Computed values

According to r2SCAN+U, MgMnSiO4 olivine has a bulk modulus K of 129 GPa.
According to DFT (r2SCAN), InVSe3 [P21/m] has a distance to the convex hull of 54 meV atom⁻¹, a cohesive energy of 3.73 eV/atom and a D_calc of 5.54 g/cm3.